* rhombohedral BaTiO3 (R3m), -1.6% uniaxial strain along [0001]: GGA-PBEsol (remark: doubtful) hole mass (harmonic mean over directions) 1.216 m_e
* tetragonal Sr2HfZrO6 (I4/m): GGA-PBEsol (remark: doubtful) hole mass (harmonic mean over directions) 2.518 m_e
* trigonal W3MoSe6Te2 (P3m1), +1.5% biaxial strain in the (0001) plane, other dimensions held: PBE+D3(BJ) hole mass (harmonic mean over directions) 0.882 m_e, energy relative to the unstrained cell 5.939 meV/atom, mean in-plane stress, positive in tension 3.041 GPa
* monoclinic Sr2HfSnO6 (C2/m): optB88-vdW (remark: doubtful) hole mass (harmonic mean over directions) 2.206 m_e
* Sn5Ge3O8 (Imm2), +1.5% biaxial strain in the (001) plane: r²SCAN+rVV10 hole mass (harmonic mean over directions) 1.512 m_e, energy relative to the unstrained cell 4.629 meV/atom, mean in-plane stress, positive in tension 3.037 GPa
* rhombohedral Be2TiGeO6 (R3): PBEsol+U hole mass (harmonic mean over directions) 2.507 m_e
* monoclinic Cd3ZnS3Se (Pm), +2.25% uniaxial strain along [010], other dimensions held: GGA-PBEsol hole mass (harmonic mean over directions) 0.319 m_e, energy relative to the unstrained cell 2.798 meV/atom, uniaxial stress, positive in tension 1.911 GPa
* hexagonal BN, +1% uniaxial strain along [11-20]: r2SCAN meta-GGA (remark: doubtful) hole mass (harmonic mean over directions) 1.003 m_e
* orthorhombic LiAuO (Fddd): r2SCAN meta-GGA hole mass (harmonic mean over directions) 0.402 m_e
* trigonal Ge2SbScTe5 (P3m1), on the lattice of Ge2SbAlTe5: rVV10 hole mass (harmonic mean over directions) 0.120 m_e
* tetragonal GaPO4 (I-4), +3.6% uniaxial strain along [110]: GGA-PBEsol (remark: doubtful) hole mass (harmonic mean over directions) 4.885 m_e
* orthorhombic CsCu2Cl3 (Cmcm): GGA-PBEsol hole mass (harmonic mean over directions) 3.084 m_e
* orthorhombic GeO2 (Pccn), +3% biaxial strain in the (001) plane: GGA-PBEsol (remark: doubtful) hole mass (harmonic mean over directions) 2.498 m_e
* trigonal CaSnMoO6 (P312): GGA-PBEsol (remark: doubtful) hole mass (harmonic mean over directions) 4.050 m_e
* monoclinic GeSi2 (Cm), at 2 GPa: GGA-PBE hole mass (harmonic mean over directions) 0.197 m_e
* rhombohedral ordered Na0.25Li1.75O (R-3m): GGA-PBE hole mass (harmonic mean over directions) 3.247 m_e
* LaZnPO (P4/nmm), +0.5% biaxial strain in the (100) plane: GGA-PBE hole mass (harmonic mean over directions) 0.418 m_e, energy relative to the unstrained cell 0.380 meV/atom, mean in-plane stress, positive in tension 0.762 GPa
* Mg2Zn3O5 (Cm): AM05 (remark: doubtful) hole mass (harmonic mean over directions) 0.751 m_e
* rhombohedral ScGaO3 (R32), at 16 GPa: GLLB-SC (remark: doubtful) hole mass (harmonic mean over directions) 1.512 m_e
* monoclinic ThTi2O6 (C2/c), +0.5% uniaxial strain along [010]: r²SCAN+rVV10 (remark: doubtful) hole mass (harmonic mean over directions) 2.334 m_e
* RbLiS2 (P3m1): GGA-PBE hole mass (harmonic mean over directions) 1.456 m_e
* monoclinic Al4Ga4P5As3 (Cm): PBE+D4 hole mass (harmonic mean over directions) 0.228 m_e
* monoclinic Al2SbBi (Pm), Pm order with 44% unlike pairs: GGA-PBE hole mass (harmonic mean over directions) 0.087 m_e
* CdZnSc4O8 (F-43m): RPBE (remark: doubtful) hole mass (harmonic mean over directions) 0.992 m_e